DFT results

DFT-r2SCAN predicts that K2Sc2P2O (I4/mmm, tetragonal) has a quadrupole coupling size (O) of 0.936 MHz and a highest NQR line (O) of 0.281 MHz. r²SCAN+rVV10 predicts that RbMgAsCl6 (P312) has a quadrupole coupling size (Mg) of 0.196 MHz, a highest NQR line (Mg) of 0.059 MHz, a field gradient Vzz (As) of -0.24 ×10²¹ V/m², a field gradient's asymmetry (As) of 0.00, a quadrupole coupling size (As) of 1.82 MHz and a highest NQR line (As) of 0.912 MHz.